Task: estimate the GW (G₀W₀@r²SCAN) result for ZrMoWO8 [Cm].
Answer: calculated bandgap 4.6 eV

Task: estimate the r²SCAN result for neutral Bi on the In site in orthorhombic MgInBi [Pnma] (supercell of 24 atoms).
Answer: average outward breathing displacement of the defect's nearest neighbours -0.003 angstrom and maximum displacement of a host atom from its unrelaxed position 0.187 angstrom

Q: What does HSE06 give for tetragonal Y$_{2}$Sc$_{2}$CSb$_{2}$ [I4/mmm]?
A: The calculated bandgap is 0.0 eV.

Task: estimate the r²SCAN+SOC result for the (100) tetragonal Zr$_{2}$PtGe$_{2}$ surface [P4/mbm] (d$_{slab}$ = 13.1 Å).
Answer: electronic density of states near the Fermi level (within about 0.2 eV) 0.475 states/eV per atom